First-principles data

| crystal | space group | case | method | remark | result | measured |
|---|---|---|---|---|---|---|
| Pb3C2Ge | P3m1 | - | r2SCAN+rVV10 | - | DOS within ~0.2 eV of EF 0.203 states/eV per atom | - |
| Mo₂Ir₂NiSi₄ | P3m1 | - | DFT-PBE | - | DOS within ~0.2 eV of EF 0.472 states/eV per atom | - |
| NaYBi₆ | P4/mmm | +2.25% [001] uniaxial strain, lateral dimensions fixed | DFT-PBEsol | - | DOS within ~0.2 eV of EF 0.491 states/eV per atom; strain energy per atom 2.372 meV/atom; uniaxial stress (tension positive) 1.375 GPa | - |
| NaBiNb2O6 | Fm-3m | - | DFT-r2SCAN | - | DOS within ~0.2 eV of EF 0.342 states/eV per atom | - |
| ordered Si₀.₅Ge₀.₁₂₅Sn₀.₃₇₅ | P2 | - | DFT-PBE | - | DOS within ~0.2 eV of EF 0.033 states/eV per atom | - |
| Ti2W5 | Fmmm | - | LAK | - | DOS within ~0.2 eV of EF 0.753 states/eV per atom | - |
| GaAl | P-3m1 | - | DFT-r2SCAN | - | DOS within ~0.2 eV of EF 0.377 states/eV per atom | - |
| CoCu | R-3m | - | AM05 | - | DOS within ~0.2 eV of EF 1.000 states/eV per atom; mean Fermi velocity ⟨vF⟩ 3.409 10⁵ m/s; spin polarisation near the Fermi level -64.94 %; highest spin moment of any atom 1.576 μ_B | - |
| RuCo₂Ni | P4/mmm | - | WC | - | DOS within ~0.2 eV of EF 1.425 states/eV per atom; mean Fermi velocity ⟨vF⟩ 2.506 10⁵ m/s; spin polarisation near the Fermi level 6.02 %; highest spin moment of any atom 1.421 μ_B | - |
| Ca₄Li₂PbBi | R-3m | - | r2SCAN+rVV10 | doubtful | DOS within ~0.2 eV of EF 0.415 states/eV per atom | - |
| Ru₃Co₂Al₅ | P2/m | uniaxial strain ε = +0.5% along [100] | revPBE | - | DOS within ~0.2 eV of EF 0.648 states/eV per atom | - |
| MnZn₃ | Pm-3m | - | DFT-PBE | not the ground state | DOS within ~0.2 eV of EF 0.580 states/eV per atom; mean Fermi velocity ⟨vF⟩ 5.075 10⁵ m/s; spin polarisation near the Fermi level -32.18 %; highest spin moment of any atom 2.919 μ_B | MnZn3 (α): ordered moment = 2.5 μB (for Mn, neutron diffraction) |
| L12 Fe₃Ni | - | uniaxial strain ε = -1% along [001] | WC | - | DOS within ~0.2 eV of EF 1.432 states/eV per atom; mean Fermi velocity ⟨vF⟩ 2.555 10⁵ m/s; spin polarisation near the Fermi level 22.56 %; highest spin moment of any atom 1.763 μ_B | - |
| MnFePtNi | P4mm | - | DFT-r2SCAN | doubtful | DOS within ~0.2 eV of EF 0.664 states/eV per atom | - |
| CsCl-type CdAu | - | - | DFT-PBE | - | DOS within ~0.2 eV of EF 0.246 states/eV per atom; mean Fermi velocity ⟨vF⟩ 15.73 10⁵ m/s | - |
| Zr₃C | P6₃22 | - | AM05 | - | DOS within ~0.2 eV of EF 0.984 states/eV per atom | - |
| Ti2S3Se | P3m1 | - | rev-vdW-DF2 | - | DOS within ~0.2 eV of EF 0.213 states/eV per atom | - |
| SrCd2O3 | Cmmm | on the lattice of SrMn2O3 | DFT-PBE | - | DOS within ~0.2 eV of EF 0.207 states/eV per atom | - |
| PtAl | P-6m2 | - | DFT-PBEsol | - | DOS within ~0.2 eV of EF 0.255 states/eV per atom; mean Fermi velocity ⟨vF⟩ 9.485 10⁵ m/s | - |
| YNi₂B₂C | I4/mmm | - | DFT-PBEsol | - | DOS within ~0.2 eV of EF 0.479 states/eV per atom | - |
| Co₃Pt₂Ni₃ | P-4m2 | - | DFT-PBE | - | DOS within ~0.2 eV of EF 1.202 states/eV per atom; spin polarisation near the Fermi level -64.92 %; highest spin moment of any atom 1.726 μ_B | - |
| NbTi3Si2Ge2 | Pmmm | - | DFT (LDA) | - | DOS within ~0.2 eV of EF 0.609 states/eV per atom | - |
| CaFe₂PAs | I4mm | uniaxial strain ε = -3% along [100] | DFT (LDA) | - | DOS within ~0.2 eV of EF 0.506 states/eV per atom; strain energy per atom 9.764 meV/atom; uniaxial stress (tension positive) -6.605 GPa | - |
| CeMg | Pm-3m | +2.4% uniaxial strain along [001] | DFT-PBE | doubtful | DOS within ~0.2 eV of EF 2.875 states/eV per atom | - |